## MnCuGa [P-62m], (10-10) surface, 14.1 Å film
r2SCAN meta-GGA results
surface energy: 1.34 J/m2

## ordered Cd0.4Zn0.6S(100) surface [C2], d_slab = 8.8 Å
PET-MAD-S 1.6 (machine-learned potential) results
surface energy: 0.91 J/m2

## In4SnTe5(100) surface [I4/mmm], d_slab = 8.8 Å
HSE06 hybrid DFT results
remark: doubtful: it includes the strain energy of another functional's geometry
surface energy: 0.20 J/m2

## Mo(001) surface [Pm-3n], d_slab = 8.1 Å
r2SCAN+SOC results
surface energy: 2.99 J/m2
lab value: Mo (phase not stated): mean surface energy = 1.96 J/m² (at the melting point)

## RhAs [Pnma], (100) surface, 8.4 Å film
r2SCAN meta-GGA results
surface energy: 1.63 J/m2

## YbAu2Si2(100) surface [I4/mmm], d_slab = 6.4 Å
MACE-MPA-0 (machine-learned potential) results
surface energy: 0.90 J/m2

## LaY5As6 [C2/m], (010) surface, 18.5 Å film
optB88-vdW results
remark: doubtful: it includes the strain energy of another functional's geometry
surface energy: 1.56 J/m2

## Ag2CuIn4 [C2/m], (110) surface, 4.1 Å film
GGA-PBEsol results
surface energy: 0.84 J/m2